* NiCp2 adsorbed on Ru(0001), with a full layer of H in fcc hollows, coverage 0.99 per nm², intact: r2SCAN+rVV10 shortest non-bonded adsorbate C to surface Ru distance 3.53 Å, largest Ni-C bond length change upon adsorption -0.023 Å